Computed values

r2SCAN run on Ba2 Cu2 S3(310) surface [C2/m, No. 12] finished: surface energy σ = 0.33 J/m²
r2SCAN+rVV10 run on Ge1 In2 S1 [Cmcm, No. 63] finished: shear modulus μ = 18 GPa, Young's modulus of elasticity = 48 GPa